First-principles data

| compound | space group | case | theory | remark | result |
|---|---|---|---|---|---|
| Cl substituting for Al at the coincidence interface of Al-terminated θ-CuAl2(001) with TiN(001) | - | A = 0.72 nm² per solute, coincidence lattice of 1:4 surface meshes, azimuthal rotation 0°, TiN strained by 0.3% and 0.3% | PBEsol | the same calculation in r2SCAN missed its lab check; an idealized interface, with no sites tried inside the TiN | solute-induced change in the work of separation per solute atom in the Rice-Wang model, solute on the TiN side after fracture (negative = embrittling) -1.89 eV |
| layer of adsorbed N(CH₃)₂ on Mo/Si-terminated tetragonal MoSi₂(110) | - | slab area 1.25 × 10⁻¹⁴ cm² per cell | r2SCAN+rVV10//rev-vdW-DF2 | not checked against measurements; a forced packing, past saturation | ΔEf per adsorbate at θ = 6.4 nm⁻² (ref. CH₄(g), NH₃(g), H₂(g)) 2.23 eV |
| gas-phase dissociative ionization e⁻ + MgCpBr → MgBr + Cp⁺ + 2 e⁻ | - | - | ωB97M-V//ωB97X-D3(BJ) | not checked against measurements | 0 K thermochemical threshold energy 11.94 eV |
| Σ43 (335)[1-10] symmetric tilt grain boundary in CsCl-type IrAl | - | - | LAK + Landauer transport | the same calculation in r2SCAN missed its lab check on pure metals' clean boundaries; may not be converged | specific resistance 5.46 fΩ m²; average electron reflection coefficient 60.7 %; Landauer conductance divided by cross-sectional area 0.1111 ×10¹⁵ S/m² |
| gas-phase dissociation In(hfac)⁺ → In⁺ + hfac | - | hfac: hexafluoroacetylacetonato | ωB97M-V//ωB97X-D3(BJ) | not checked against measurements | dissociation energy (T = 0 K) 1.10 eV |
| bare (110) surface of rutile TiO₂ | - | reaction Ti(OCH3)2* + CH3OH(g) → Ti(OCH3)3* + H* (on O) at a top Ti atom (originally bonded to 5 O), periodic surface cell, 1.15 nm² in area | HSE06-D3(BJ)//r2SCAN+rVV10 | not checked against measurements; a state may be metastable; sensitive to the slab's thickness; the last uptake includes an O atom's return to its site | reaction energy of the ligand's uptake -1.59 eV |
| reactant complex of the gas-phase reaction Hf(CH3)2Cp2 + Si(OH)(OSiH3)3 → Hf(CH3)Cp2(OH) + Si(CH3)(OSiH3)3 | - | singlet; second reactant: a molecular model of a lone silanol; surface modeled: silica | ωB97X-D3(BJ) | - | distance between the Si and C atoms that become bonded in the reaction 4.13 angstrom; Si–C Mayer BO (bond made in the reaction) 0.00 |
| the gas-phase dissociative ionization e⁻ + PtCl(CO)2 → Pt(CO)2 + Cl⁺ + 2 e⁻ | - | - | B2GP-PLYP-D3(BJ)//ωB97X-D3(BJ) | not checked against measurements | 0 K thermochemical threshold energy 14.81 eV |
| dissociation of gas-phase BrNO on electron capture into neutral O and a loose fragment complex of overall formula NBr⁻ | - | - | B2GP-PLYP-D3(BJ)//ωB97X-D3(BJ) | not checked against measurements | 0 K thermochemical threshold energy 4.11 eV |
| Li₂Pt | P6/mmm | - | RPBE | not checked against measurements; the lattice has imaginary phonons at 295 K in one or more functionals | ballistic-limit conductance per cross-sectional area, current crossing the (0001) plane 0.836 ×10¹⁵ S/m²; ballistic-limit conductance per cross-sectional area, current crossing the (101̄0) plane 0.320 ×10¹⁵ S/m²; ballistic-limit conductance per cross-sectional area, current crossing the (112̄0) plane 0.311 ×10¹⁵ S/m²; ballistic-limit conductance per cross-sectional area, current crossing the (101̄1) plane 0.698 ×10¹⁵ S/m²; direction-averaged specific Sharvin conductance 0.543 ×10¹⁵ S/m² |
| N absorbed interstitially just under the (110) surface of W | - | 1.8 nitrogen atoms per nm², in the most stable of the sites lying up to 2.15 Å under the surface | rev-vdW-DF2 | - | N height above the topmost atoms of the clean surface -0.80 angstrom; shortest d(N–W) 1.94 angstrom; Bader charge on N -1.50 e |
| alpha-quartz silicon(IV) oxide | - | nearest-neighbor P_Si–Hᵢ pair, charge +1, spin 1/2, about C1 symmetry, nucleus: O with 2 Si at 1.62 Å, 3.22 Å from the atom with the most spin | HSE06 | this charge is never the stable one | ¹⁷O principal hyperfine coupling constant (smallest in magnitude) -6.26 MHz; ¹⁷O principal hyperfine coupling constant (middle by magnitude) -6.30 MHz; ¹⁷O principal hyperfine coupling constant (largest in magnitude) -11.8 MHz; core-polarization contribution to the ¹⁷O isotropic hyperfine coupling constant 1.14 MHz |
| Σ25 (710)[001] symmetric tilt grain boundary in fcc Cu | - | - | PBEsol + Landauer transport | the same calculation in r2SCAN missed its lab check; a lower structure may exist | specific resistance 0.0826 fΩ m²; average electron reflection coefficient 8.50 %; Landauer conductance divided by cross-sectional area 1.029 ×10¹⁵ S/m² |
| reaction TaClBr₃(g) + e⁻ → TaClBr₂⁺(g) + Br⁻(g) + e⁻ | - | - | r2SCAN-D4//ωB97X-D3(BJ) | not checked against measurements | 0 K thermochemical threshold energy 7.80 eV |
| Sc adatom on a freestanding 2H-WS₂ monolayer | - | - | HSE06 | not checked against measurements | binding energy of the free neutral atom to the sheet (positive if bound) 1.02 eV |
| silyl-transfer reaction TaCl₅ + SiH₂Cl₂ → Ta(SiHCl₂)Cl₄ + HCl in the gas phase | - | - | transition-state theory with Eckart tunneling on CCSD(T)//ωB97X-D3(BJ) | not checked against measurements; its basis overbinds saddles with such heavy atoms, so the barrier is probably too low | log₁₀ of the second-order rate constant (cm³ molecule⁻¹ s⁻¹) in the infinite-pressure limit at 100 °C -36.1; log₁₀ of the second-order rate constant (cm³ molecule⁻¹ s⁻¹) in the infinite-pressure limit at 200 °C -31.5; log₁₀ of the second-order rate constant (cm³ molecule⁻¹ s⁻¹) in the infinite-pressure limit at 300 °C -28.5; log₁₀ of the second-order rate constant (cm³ molecule⁻¹ s⁻¹) in the infinite-pressure limit at 400 °C -26.4 |
| Si(100)-p(2×2) (clean, buckled dimers) | - | Cl atom (bonded to Si of the surface) of reacted SiCl4 (split into Cl3Si (on Si) and Cl (on Si)), adsorption density 0.85 nm⁻² | r2SCAN on r2SCAN+rVV10 geometries | other products may be lower | Bader charge on Cl in the ground state -0.76 e; Cl Bader charge (core-hole state, incl. hole charge) -0.03 e; Bader electron gain ΔN of the adsorbate in response to core ionization (overestimates the transferred charge) 0.03 |
| initially bare wurtzite ZnO(101̄0) after replacing 1.5 O per nm² with S | - | periodic surface cell, 1.34 nm² in area | r2SCAN+rVV10 | - | change in vacuum level on surface modification, aligned to the potential in the slab interior 0.24 eV |
| low-density a-InGaZnO₄ (ρ = 5.24 g/cm³) | - | Zn atom (neighbours O at 1.94, 1.96, 1.99 and 2.12 Å; nearest metal Zn at 3.07 Å; 2.71 Å from the defect) at interstitial H (charge +1; as a hydroxyl; nearest metals In at 2.6 Å, Zn at 2.7 Å, Zn at 2.7 Å, Zn at 2.7 Å and Ga at 3.3 Å) | HSE06 ΔSCF on r2SCAN geometries | not checked against measurements; a learned potential made the glass; without the cell's charged background, about 0.2 eV higher per unit of positive charge | Zn 2p XPS binding energy shift vs. the mean over Zn atoms in the defect-free film 0.16 eV |
| gaseous SnO(OH)2 | - | name: dihydroxooxotin | PBE0-D3(BJ)//ωB97X-D3(BJ) | not checked against measurements | IP_vert 9.94 eV; ionization energy (adiabatic) 9.52 eV; vertical electron affinity (VEA) 1.00 eV; EA_ad 2.19 eV; vertical electron detachment energy of the anion 3.21 eV |
| Mo(110) with one threefold-site O atom per two top-layer Mo atoms (2×1 periodicity) | - | O atom (in C2F3O2; bonded to C) of reacted CF3COOH (split into C2F3O2 (on Mo) and H (on Mo)), adsorption density 0.89 nm⁻² | RPBE ΔSCF on r2SCAN+rVV10 geometries | its lab check passed, but had no case like this; other products may be lower | O 1s XPS peak position on a Fermi-referenced binding-energy scale calibrated with one measured line 531.26 eV |
| ferroelectric orthorhombic (Pca2_1) Hf₀.₅Zr₀.₅O₂(001) sandwiched between CoAl(110) electrodes under short-circuit conditions | - | 8 cation planes thick, ordered alloy, CsCl-type CoAl strained to fit the film, abrupt single-domain model, polarization counted from cubic fluorite, polarized from bottom to top, with one O moved from the film's outermost layer into the electrode at the bottom interface, one per 79 Å², neutral cell, planes counted from the interface that the polarization points away from | r2SCAN+rVV10 | not checked against measurements; the electrode is strained by up to 6.9% | out-of-plane polar cation–anion displacement δz in cation plane 2 0.33 angstrom; out-of-plane polar cation–anion displacement δz in cation plane 3 0.34 angstrom; out-of-plane polar cation–anion displacement δz in cation plane 4 0.34 angstrom; out-of-plane polar cation–anion displacement δz in cation plane 5 0.34 angstrom; out-of-plane polar cation–anion displacement δz in cation plane 6 0.35 angstrom; out-of-plane polar cation–anion displacement δz in cation plane 7 0.37 angstrom |
| C vacancy near the interface of SiO2 on 4H-SiC(11-20) | - | interface 2, 5.3 Å deep in SiC (4H polytype), site with Si coordination number 4 | HSE06 | one site in one model; a metastable level; this method missed its lab check | position of the 0/-1 charge transition level relative to the valence-band maximum of 4H-SiC 2.82 eV; (0/-1) level below EC of 4H-SiC 0.32 eV; (0/-1) charge transition level above the a-SiO₂ VBM 4.94 eV; (0/-1) charge transition level below the CBM of amorphous SiO₂ 2.53 eV; position of the -1/-2 charge transition level relative to the valence-band maximum of 4H-SiC 2.77 eV; (-1/-2) level below EC of 4H-SiC 0.36 eV |
| H_i in a-In-Ga-Zn-O (In:Ga:Zn = 1:1:2) | - | realization no. 8 of the 162-atom cell, electron chemical potential at the CBM, atomic reference ½H₂ | DD-PBE0 | a learned potential made the glass; not checked against measurements | formation energy of the energetically most favourable site, charge +1 -0.46 eV; E_form at the most stable site (q = -1, hydride only for q = -1) 0.18 eV |
| the aqueous cleavage of the Si-H bond of Si-H at a corner of a ten-atom cage cut from silicon and capped with H, as on a (111) face (a cluster model of silicon) by OH⁻ | - | 3 further explicit waters, etchant at 1 mol/L, associative path | r2SCAN-D4/SMD//B3LYP-D4 | this method missed its lab check; the change with temperature is unreliable | log10 of the pseudo-first-order Eyring rate constant per bond in s⁻¹ at 80 °C and 1 mol/L etchant -0.7 |
| ZnO (P63mc) with Sb on 2.08% of the Zn sites (8.8×10²⁰ cm⁻³) | - | periodic array of neutral dopants, at the undoped r2SCAN lattice, site symmetry 3m, no spin-orbit coupling | r²SCAN | not checked against measurements; another form is close in energy, and other methods may prefer it | shift of the lowest split CBM level upon doping -1.069 eV; spectral weight of the lowest level formed by splitting of the conduction band edge Ec 25 %; ΔEC on doping, 2nd-lowest sublevel of the split edge 0.333 eV; fraction of conduction-band-edge spectral weight in the second lowest of the split levels 71 % |
| Mg on Ta's site in amorphous Ta50N32O18 | - | mean over sites | RPBE on r2SCAN geometries | not checked against measurements; a learned potential made the glass | site-substitution energy against elemental bulk Mg and Ta 0.21 eV |
| pre-reaction complex of the gas-phase protolysis TaCl₅ + N₂H₄ → Ta(NH₂NH)Cl₄ + HCl | - | spin multiplicity 1 | ωB97X-D3(BJ) | - | molar entropy at 298 K and 1 bar referenced to the isolated reactants -155.2 J/(mol K); q_Hirshfeld (first reactant fragment) -0.23 e |
| gallium mononitride | - | Ge_N, charge 0, spin 1/2, about C1 symmetry, nucleus: Ga with 4 N at 1.93 to 1.95 Å, 4.94 Å from the atom with the most spin | HSE06 | the isotropic part lacks core polarization | ⁶⁹Ga principal hyperfine coupling constant (smallest in magnitude) 21.9 MHz; ⁶⁹Ga principal hyperfine coupling constant (second largest in magnitude) 22.2 MHz; ⁶⁹Ga A-tensor eigenvalue of largest magnitude 30.8 MHz |
| scission of surface-bound Rh(CO)₄ into surface-bound Rh(CO)₃ and CO on Rh(111) predosed with O to 4.0 atoms/nm² | - | slab area 1.01 × 10⁻¹⁴ cm² per cell | rev-vdW-DF2 | the search may have missed a lower arrangement of the layer | Rh–O distance in the transition state, breaking bond 2.87 angstrom; modulus of the imaginary harmonic frequency of the transition structure on a rigid slab 72 cm-1; net Bader charge on the adsorbate in the activated complex -0.27 e; ΔE_ZPE‡ for the forward reaction -0.01 eV |
| β-Si₃N₄ (0001) with surface densities of 6.0 nm⁻² for NH₂ and 6.0 nm⁻² for NH | - | F atom (in F5Mo; bonded to Mo; 4.0 Å above the adsorbate-free surface's top heavy atom) of reacted MoF6 (split into F5H2MoN (with NH2 from the slab, with no bond to the surface) and F (on Si)), adsorption density 0.67 nm⁻² | r2SCAN on r2SCAN+rVV10 geometries | other products may be lower; less sure, as electrons probably drifted into a level that the hole pulls down; a charge-transfer final state, so the main line may lie higher | F Bader charge (core-hole state, incl. hole charge) 0.04 e; Bader electron gain ΔN of the adsorbate in response to core ionization (overestimates the transferred charge) 0.50 |
| neutral Ar atom interacting with a neutral Pt atom in vacuum | - | state: lowest found, energy reference: free atoms | scalar-relativistic Hartree-Fock | not checked against measurements | V(r = 0.7 Å) 641.7 eV; V(r = 0.8 Å) 384.1 eV; V(r = 0.9 Å) 233.7 eV |